Simulation summary

Task: estimate the r²SCAN+rVV10 result for the reaction Mo(CO)6 → Mo(CO)5* + CO at a full inhibitor layer of trichloro(propyl)silane (bound by Si(nPr)Cl3 + H* → SiC3H7Cl2* + HCl; 2.7 per nm²) on amorphous Al2O3 surface bearing 7.2 OH groups per nm² (simulation cell cross-section 1.11 nm²) (remark: one patch of a glass that a learned potential made; the slab has a lower form).
Answer: reacting Mo-O distance at the transition state 2.74 angstrom and reacting Mo-C distance at the transition state 2.83 angstrom

Q: What does r²SCAN+rVV10 give for the reaction Mo(CO)6 → Mo(CO)5* + CO at a full inhibitor layer of butanoic acid (bound by nPrCOOH + OH* → C4H7O2* + H2O; 3.4 per nm²), less one molecule per cell, on amorphous SiO2 surface bearing 4.1 OH groups per nm² (simulation cell cross-section 1.45 nm²) (remark: one patch of a glass that a learned potential made; the slab has a lower form)?
A: The reacting Mo-O distance at the transition state is 2.70 angstrom and the reacting Mo-C distance at the transition state is 2.76 angstrom.